Computed values

DFT-PBEsol predicts that barium zirconium lead oxide (Ba2ZrPbO6) (space group Fm-3m, #225) (+2% biaxial strain parallel to (111)) has a volume of 15.5 Å^3/atom.